DFT results

| formula | case | functional | remark | segregation energy from a substitutional site in bulk Cu (negative if bound) [eV] |
|---|---|---|---|---|
| Pb at the Σ5 (210)[001] symmetric tilt grain boundary in fcc Cu | substituting for Cu 1.1 Å from the boundary plane, one solute atom per 0.86 nm² | r2SCAN meta-GGA | this method missed its lab check | -0.61 |